Calculated properties

Formula	System	Theory	Remark	ΔE_uptake of the ligand [eV]
pristine bixbyite Y₂O₃(111) surface	reaction YCl3* + en(g) → YCl3(en)* (en = ethylenediamine) at a top Y atom (originally bonded to 5 O), cell area 1.94 nm²	rev-vdW-DF2//r2SCAN+rVV10	not checked against measurements; a state may be metastable	-0.82
CoF2(110)	reaction Co(acac)* + F* + Hacac(g) → Co(acac)2* + HF(g) at a top Co atom (originally bonded to 5 F), 1.25 nm² cell	r2SCAN+rVV10	not checked against measurements; crowded by its periodic images	0.30
fluorinated monoclinic HfO₂(1̄11) surface at a F coverage of 18.3 nm⁻²	reaction HfH* + F* + SiH4(g) → HfH2* + SiH3F(g) at a top Hf atom (originally bonded to 6 F; already out on the surface, 6.3 Å from its lattice site), rebuilt surface geometry, in-plane cell area 1.31 nm²	HSE06-D3(BJ)//r2SCAN+rVV10	not checked against measurements; includes a rearrangement of the surface; the surface has many rebuilt forms, and lower ones may exist; the surface is metastable, as it has a lower form	0.94
HfF₄ (1̄11) surface	reaction Hf(OCH3)* + F* + CH3OH(g) → Hf(OCH3)2* + HF(g) at a top Hf atom (originally bonded to 6 F), cell area 1.78 nm²	rev-vdW-DF2//r2SCAN+rVV10	not checked against measurements; a state may be metastable	0.23
CuBr (110) surface	reaction Cu* + PMe3(g) → Cu(PMe3)* at a top Cu atom (originally bonded to 3 Br), cell area 1.78 nm²	ωB97M-V//r2SCAN+rVV10	not checked against measurements; the whole slab distorted, so it may not be the real surface	-1.40
LaCl₃ (101̄0) surface	reaction La* + Cl* + NH3(g) → La(NH2)* + HCl(g) at a top La atom (originally bonded to 8 Cl), cell area 1.96 nm²	r2SCAN+rVV10	not checked against measurements	1.25
ZnF2(110)	reaction Zn(CH3COO)* + F* + CH3COOH(g) → Zn(CH3COO)2* + HF(g) at a top Zn atom (originally bonded to 5 F), 1.65 nm² cell	HSE06-D3(BJ)//r2SCAN+rVV10	not checked against measurements; a state may be metastable	-0.20
β-PbF2(111)	reaction PbH* + F* + SiH4(g) → PbH2* + SiH3F(g) at a top Pb atom (originally bonded to 7 F), 1.35 nm² cell	HSE06-D3(BJ)//r2SCAN+rVV10	not checked against measurements; a state may be metastable; may include a rearrangement of the surface	0.20
GaN(0001) with 0.75 ML F (relative to top-layer Ga)	reaction Ga(NMe2)* + F* + Ga(NMe2)3(g) → Ga(NMe2)2* + GaF(NMe2)2(g) at a top Ga atom (originally bonded to 3 N and 3 F), cell area 1.40 nm²	HSE06-D3(BJ)//r2SCAN+rVV10	not checked against measurements; a state may be metastable; the polar slab has an unscreened field	-0.35
bare r-TiO₂(110) (r = rutile)	reaction Ti(OiPr)* + iPrOH(g) → Ti(OiPr)2* + H* (on O) at a top Ti atom (originally bonded to 5 O), cell area 1.15 nm²	HSE06-D3(BJ)//r2SCAN+rVV10	not checked against measurements; a state may be metastable; sensitive to the slab's thickness	-0.04
β-ZrF4(100) with one added ZrF4 unit	reaction Zr* + F* + HI(g) → ZrI* + HF(g) at the added Zr atom (originally bonded to 6 F), 1.54 nm² cell	HSE06-D3(BJ)//r2SCAN+rVV10	not checked against measurements	0.12
CuCl (110) surface	reaction Cu* + pyridine(g) → Cu(py)* (py = pyridine) at a top Cu atom (originally bonded to 3 Cl), cell area 1.60 nm²	HSE06-D3(BJ)//r2SCAN+rVV10	not checked against measurements; the whole slab distorted, so it may not be the real surface	-1.24
sixfold-coordinated site on the α-AlF₃ (011̄2) surface	reaction Al(SCH3)2* + F* + CH3SH(g) → Al(SCH3)3* + HF(g) at a top Al atom (originally bonded to 6 F), cell area 1.92 nm²	r2SCAN+rVV10	not checked against measurements; a state may be metastable	1.97
InF₃ (011̄2) surface	reaction In(NMe3)* + NMe3(g) → In(NMe3)2* at a top In atom (originally bonded to 6 F), cell area 1.17 nm²	rev-vdW-DF2//r2SCAN+rVV10	not checked against measurements; a state may be metastable	0.34
glassy HfOF₂	reaction Hf(HCOO)2* + F* + HCOOH(g) → Hf(HCOO)3* + HF(g) at a top Hf atom (originally bonded to 6 F), cell area 1.39 nm²	rev-vdW-DF2//r2SCAN+rVV10	not checked against measurements; a state may be metastable; one site of one small amorphous model	0.09
pristine bixbyite In₂O₃(111) surface	reaction In(OCH3)* + CH3OH(g) → In(OCH3)2* + H* (on O) at a top In atom (originally bonded to 5 O), cell area 1.78 nm²	rev-vdW-DF2//r2SCAN+rVV10	not checked against measurements; a state may be metastable	-0.71
ScF₃(100) (6-fold coordinated site)	reaction Sc(NH3)* + NH3(g) → Sc(NH3)2* at a top Sc atom (originally bonded to 6 F), cell area 1.62 nm²	RPBE//r2SCAN+rVV10	not checked against measurements; a state may be metastable	0.56